Computed values

C2 Hf4 Sn1 Te1 (space group No. 187) was studied in r2SCAN, where its intensity reflection coefficient at 450 nm equals 42 %, its intensity reflection coefficient at 550 nm equals 44 %, its intensity reflection coefficient at 633 nm equals 50 % and its intensity reflection coefficient at 650 nm equals 51 %.
Within r2SCAN, Hf4 Ir1 Pd1 (space group No. 124) is found to have an Im ε_inter at ħω = 0.5 eV of 106, an Im ε_inter at ħω = 0.75 eV of 72, an Im ε_inter at ħω = 1 eV of 55, an Im ε_inter at ħω = 1.25 eV of 44, an Im ε_inter at ħω = 1.5 eV of 29 and an Im ε_inter at ħω = 2 eV of 18.
Within r²SCAN shifted to the HSE06 gap, Mo2 O12 P2 Sr1 (space group No. 14) is found to have a n(589 nm) for E ⊥ bc of 1.87, a RI at 589 nm (along c) of 1.96 and a real part of the refractive index for E ∥ b at 589 nm of 1.99.
Ag2 Al1 Zn3 (space group No. 15) was studied in r2SCAN, where its atomic volume equals 15.4 Å³/atom.
As2 Ba5 O1 S1 (space group No. 36) was studied in r²SCAN with spin–orbit coupling, where its spin splitting ΔE_VB equals 0.00 meV, its valence-band spin-splitting coefficient α equals 0.24 eV Å and its spin-splitting energy ΔE (CB) equals 0.00 meV.
MgPt3B (space group R-3m) was studied in r2SCAN, where its NN Pt–B separation equals 2.14 angstrom and its NN Mg–Pt separation equals 2.77 angstrom.
Al6 Ge2 Ru1 (space group No. 189) was studied in r2SCAN, where its formation energy from the elements equals -0.18 eV atom⁻¹.
Within r²SCAN+U+rVV10, Br14 Mn3 Tl6 (space group No. 1) is found to have a J_s of 0.080 T.
Within r²SCAN+rVV10, In3 Sc2 Te6 Tm1 (space group No. 12) is found to have a formation energy from the elements of -1.03 eV atom⁻¹.
BaAg3As2 (space group C2/m) was studied in r2SCAN, where its elastic constant C11 equals 102 GPa, its elastic constant C12 equals 45.5 GPa, its elastic constant C13 equals 51.9 GPa, its elastic constant C22 equals 97.9 GPa, its elastic constant C23 equals 42.9 GPa and its elastic constant C33 equals 88.0 GPa.
Within r2SCAN, Ca1 F6 Pd1 (space group No. 163) is found to have a m_e* (∥ ab) of 12 m₀ and a c-axis electron effective mass of 4.1 m₀.
Within r2SCAN, Cu4 Ni3 Y2 (space group No. 69) is found to have an average Bader volume of Y of 14.2 Å^3, an average Bader volume of Ni of 13.6 Å^3 and an average Bader volume of Cu of 15.2 Å^3.
ZnGaAlSe4 (space group I-4) was studied in r2SCAN, where its average electron effective mass equals 0.21 m₀.
I1 S1 Sr1 (space group No. 12) was studied in r²SCAN with spin–orbit coupling, where its r²SCAN energy gap with spin-orbit interaction equals 2.90 eV.
Within r2SCAN, Au1 O2 Pd1 (space group No. 194) is found to have an atomic volume of 13.5 Å³/atom.
Al3 Pt1 Sr1 (space group No. 107) was studied in r2SCAN, where its bulk modulus B equals 81 GPa.
Within r2SCAN, Ca2 Ge4 Pt1 Rh1 (space group No. 38) is found to have an elastic constant C44 of 26.3 GPa, an elastic constant C55 of 27.0 GPa and an elastic constant C66 of 62.4 GPa.
C4 Rh1 Sr3 (space group No. 12) was studied in r2SCAN, where its worst-axis ρ_0λ equals 47.4 ×10⁻¹⁶ Ω m².
Within r2SCAN, Mg2 Ni1 Sc2 (space group No. 139) is found to have an elastic constant C11 of 127 GPa, an elastic constant C12 of 26.1 GPa, an elastic constant C13 of 47.2 GPa, an elastic constant C33 of 63.7 GPa, an elastic constant C44 of 50.1 GPa and an elastic constant C66 of 20.1 GPa.
Within r2SCAN, Co3 Ir1 Sc2 (space group No. 194) is found to have a mean combined spin moment of each Co atom and the polarization it induces of 1.15 Bohr magnetons.
Within r2SCAN, ScNbPd2Sn2 (space group Pmn21) is found to have a ΔE_hull of 12 meV atom⁻¹, an energy of cohesion of 4.85 eV atom⁻¹, a calculated density of 7.89 g/cm3 and a heat of formation with spin-orbit effects included of -0.657 eV atom⁻¹.
Fe1 Mn1 Ti2 (space group No. 123) was studied in r2SCAN, where its J_s equals 0.33 T and its spin polarization at E_F equals -38 %.
Within r2SCAN, Al2 Cu8 Ge1 (space group No. 12) is found to have a L* of 83, an a* value of 5, a CIELAB b* of 4 and a C* (CIELAB color) of 6.
Within r2SCAN, Ag7 La1 Zn5 (space group No. 44) is found to have a small-sphere absorption in water over the 400–700 nm range of 24 μm²/μm³ and a small-sphere absorption in water over the 700–1350 nm range of 2.7 μm²/μm³.